DFT results

crystal, system, method, remark, shortest bond length O-Al [Å], longest bond length O-Al [Å], bond length O-Hf (to the adsorbate) [Å], hydrogen-bond length from H to its acceptor (accepted from O) [Å]
"hydroxylated α-Al2O3(0001), with 15.3 bridging OH per nm²", "surface O atom (bonded to 2 Al, and to Hf of the adsorbate; accepting an H bond from O; level with the adsorbate-free surface's top heavy atom) beside the adsorbed product of the step O-H* + Hf(OtBu)4 → O-Hf(OtBu)3* + tBuOH, coverage 0.73 per nm²", r2SCAN+rVV10, the product may have lower forms, 1.80, 1.89, 2.07, 2.24